DFT results

[r²SCAN] Mo (molybdenum) [Im-3m], periodically ordered alloy containing 1 Ga_Mo per 16 Mo lattice sites, neutral Mo15Ga supercell, space group Pm-3m, uniaxial tension along [100], transverse stresses relaxed: distance between the Mo-Mo neighbours that the load stretches most (at 0% tensile strain) = 3.174 Å, distance between the Mo-Mo neighbours that the load stretches most (at 1% tensile strain) = 3.208 Å, distance between the Mo-Mo neighbours that the load stretches most (at 2.5% tensile strain) = 3.260 Å, distance between the Mo-Mo neighbours that the load stretches most (at 5% tensile strain) = 3.348 Å, distance between the Mo-Mo neighbours that the load stretches most (at 7.5% tensile strain) = 3.435 Å, distance between the Mo-Mo neighbours that the load stretches most (at 10% tensile strain) = 3.522 Å